First-principles data

HSE06+D3(BJ) predicts that a neutral missing S atom (VS) (site 4 of 6) in ordered SnS1.5Te0.5 (P3m1) (48-atom cell, from the pure elements) (remark: doubtful: it includes the strain energy of another functional's geometry) has a formation energy E_f of 2.15 eV.
revTPSS predicts that neutral antisite In on the Ga sublattice (InGa) (site 1 of 2) in ordered In0.25Ga0.5Al0.25As (Pm) (32-atom cell, from the pure elements) (remark: doubtful: it includes the strain energy of another functional's geometry) has a formation energy E_f of 0.35 eV.
rMS-RPBEl predicts that a neutral missing Nb atom (VNb) in Mg4NbPd5 (P4/mmm) (40-atom cell, from the pure elements) (remark: doubtful: it includes the strain energy of another functional's geometry) has a formation energy E_f of 1.95 eV.
DFT-r2SCAN predicts that a neutral H interstitial in CoCrFeO4 (Imma) (28-atom cell, from the pure elements) (remark: not the ground state) has a formation energy E_f of 0.45 eV.
mBEEF gives a neutral native Ca interstitial (Ca_i) in CaPdRhGe2 (I-4m2) (25-atom cell, from the pure elements) (remark: doubtful: it includes the strain energy of another functional's geometry) a formation energy E_f of 4.52 eV.
vdW-DF2 gives a neutral Sn interstitial in SnSi4CGe4 (I-4m2) (50-atom cell, from the pure elements) (remark: doubtful: it includes the strain energy of another functional's geometry) a formation energy E_f of 5.25 eV.
r²SCAN+D3(BJ)-ATM gives a neutral missing P atom (VP) (next to 1 Ga and 3 In) in ordered In0.5Ga0.25Al0.25P (Pc) (32-atom cell, from the pure elements) a formation energy E_f of 2.47 eV.
r²SCAN+rVV10+SOC gives a neutral Ge-on-Se antisite in Tl2CdGeSe4 (I-42m) (32-atom cell, from the pure elements) (remark: doubtful: it includes the strain energy of another functional's geometry) a formation energy E_f of 2.84 eV.
MACE-MPA-0 (machine-learned potential) predicts that a neutral Sc interstitial in BaScIrO6 (P312) (27-atom cell, from the pure elements) has a formation energy E_f of -7.53 eV.
BEEF-vdW predicts that a neutral missing Nb atom (VNb) (next to 3 C and 3 N) in HfNbCN (P3m1) (32-atom cell, from the pure elements) (remark: doubtful: it includes the strain energy of another functional's geometry) has a formation energy E_f of 4.12 eV.
DFT-PBEsol predicts that a neutral missing Mg atom (VMg) in MgCu6Si2 (P4/mmm) (36-atom cell, from the pure elements) has a formation energy E_f of 1.92 eV.
HSE06+D3(BJ) gives a neutral missing Sb atom (VSb) (3-fold site) in Sb2S2Se (C2/m) (30-atom cell, from the pure elements) (remark: doubtful: it includes the strain energy of another functional's geometry) a formation energy E_f of 2.75 eV.
SevenNet-l3i5 (machine-learned potential) gives a neutral missing H atom (VH) in Cs3H2F (P-3m1) (24-atom cell, from the pure elements) a formation energy E_f of -0.04 eV.
r²SCAN+rVV10 predicts that a neutral missing S atom (VS) (site 3 of 4) in W2CrS4Se2 (P3m1) (36-atom cell, from the pure elements) (remark: doubtful: the cells may be in different spin or electronic states, so their differences needn't come from the stated change) has a formation energy E_f of 3.79 eV.
PET-OMAD-S (machine-learned potential) predicts that a neutral missing Se atom (VSe) (site 1 of 2) in Ge7S2Se2Te3 (Cm) (56-atom cell, from the pure elements) has a formation energy E_f of 2.24 eV.
HSE06+D3(BJ) gives neutral antisite Se on the W sublattice (SeW) (next to 4 S and 2 Se) in ordered WS1.5Se0.5 (Imm2) (24-atom cell, from the pure elements) (remark: doubtful: it includes the strain energy of another functional's geometry) a formation energy E_f of 6.26 eV.